First-principles data

Calculations on the sulfur–tantalum complex (S_{O}–Ta_{Hf}) in baddeleyite-type hafnium(IV) oxide (charge 0, spin 1/2, on the O site with 3 Hf at a mean 2.08 Å, about C1 symmetry, nucleus: Hf with 6 O at 2.04 to 2.34 Å and 1 S at 2.38 Å, 4.43 Å from the atom with the most spin) with PBEsol on HSE06 geometries yield a local spin population from Voronoi analysis of 0.009 electrons. With HSE06 ΔSCF on r2SCAN+rVV10 geometries, we obtain for a C atom (in C10H24N3W; bonded to 3 H and C; one of 6 alike) of reacted W(NtBu)2(NMe2)2 (split into C10H24N3W (on Al and N) and C2H6N (on Al)) on bare AlN(10-10) (coverage 0.59 per nm²) (remark: its lab check passed, but had no case like this; other products may be lower) a C 1s core-level binding energy (CLBE, from the surface's pre-adsorption vacuum level, aligned to one measured peak) of 289.99 eV. Calculations on an unsaturated bond on a Si atom bonded to three C atoms, close to the interface of SiO2 on 4H-SiC(1-100) (0.2 Å into the 4H-SiC from interface 1, total charge 0, reaction: Si• + H2O → Si-OH + H) with RPBE (remark: one path at one site in one model; the products have a lower arrangement; not checked against measurements) yield a FS energy referenced to the separated reactants, neutral dangling bond and gas-phase H2O of 0.93 eV. With rev-vdW-DF2, we obtain for the band of the O-C stretch of CH3 bonded to O (the higher in wavenumber of 2 such; 2 modes per cell) at the reacting site after the step Hf-O-H* + Ti(OMe)4 → Hf-O-Ti(OMe)3* + MeOH (earlier: HfCl4 binds at O-H and loses Cl as HCl, then H2O replaces the grafted group's Cl with OH, releasing HCl (three times)) on α-cristobalite SiO2(101) with 4.9 single silanols per nm² (1.6 nm² cell) (remark: not checked against measurements; the product may have lower forms) an integrated IR absorption intensity per cell, polarised along the surface normal of 170 km/mol. Calculations on a beryllium-for-silicon substitution (Be_{Si}) in 4H-carborundum (space group No. 186) (4H polytype, charge -1, spin 1/2, on the hexagonal site of Si, about Cs symmetry, nucleus: Be with 3 C at 1.82 to 1.83 Å, part of the defect, 2.29 Å from the atom with the most spin) with DFT-HSE06 yield an isotropic part of the beryllium-9 hyperfine coupling tensor of 2.61 MHz, an axial hyperfine constant (A∥ − a_iso)/2 of the ⁹Be nucleus of -1.41 MHz, a CQ(⁹Be) of 1.72 MHz, an asymmetry parameter of the electric-field-gradient (EFG) tensor of 0.02, a local spin population from Voronoi analysis of 0.053 electrons and a spin-up minus spin-down s occupation in the atom's PAW sphere of -0.002 electrons. With PBEsol ΔSCF on r2SCAN+rVV10 geometries, we obtain for a surface Si atom (bonded to 3 Si, and to Si of the adsorbate; 1.5 Å below the adsorbate-free surface's top heavy atom) beside reacted SiH2 (turned into H3OSi (with OH from the slab, on Si)) on Si(100)-(2×1), with one OH and one H on each dimer, and every OH on the same side of the row (coverage 0.85 per nm²) (remark: its lab check passed, but had no case like this; the surface is metastable, as it has a lower form; other products may be lower) a Si 2p3/2 core-level binding energy (CLBE, from the surface's pre-adsorption vacuum level, aligned to one measured peak) of 103.71 eV and a Si 2p3/2 BE shift from the substrate signal of 0.00 eV. With PBEsol on HSE06 geometries, we obtain for a strontium-for-zirconium substitution (Sr_{Zr}) in m-zirconium(IV) oxide (charge -1, spin 1/2, about C1 symmetry, nucleus: Zr with 7 O at 1.98 to 2.34 Å, 2.11 Å from the atom with the most spin) (remark: this charge is never the stable one; the isotropic part lacks core polarization) a ⁹¹Zr dipolar hyperfine term T (A∥ = a_iso + 2T) of -1.35 MHz. Calculations on F2 adsorbed on bare hexagonal La2O3(0001) (coverage 0.83 per nm², reacted: split into 2 × F (on La), 1 F-F bond opened) with ωB97M-V//r2SCAN+rVV10 (remark: not checked against measurements) yield a reaction energy for chemisorption from the gas, with reaction at the surface (negative = exothermic) of -5.47 eV.